monoclinic Ta2O2F3 (No. 15), neutral fluorine vacancy (site 1 of 2), 28-atom supercell, referenced to the pure elements / SevenNet-l3i5 (machine-learned potential) / energy of formation: 5.57 eV
aluminum nitride, (10-10) surface slab, thickness ≈ 8 Å / GGA-PBE / calculated VBM–CBM gap: 2.59 eV
MoP (P-6m2), (11-20) surface, 4.8 Å film / GGA-PBEsol / mean nearest-neighbour (NN) spacing: 2.396 angstrom / vertical distance between the film's topmost and bottommost nuclei: 3.679 angstrom / minimum nearest-neighbour distance: 2.335 angstrom
orthorhombic ordered Mg0.25Zn0.75S0.5Se0.5 (No. 42) / GGA-PBEsol / calculated density: 4.254 g/cc / mean nearest-neighbour (NN) spacing: 2.376 angstrom / a-axis length: 7.854 angstrom / b lattice parameter: 7.910 angstrom / c: 11.12 angstrom / average distance from Zn to its 4 nearest neighbors: 2.387 angstrom